Computed values

pyrite PdSe2(100), 6.2 Å thick
functional: LDA
density of states within about 0.2 eV of the Fermi level: 0.246 states/eV per atom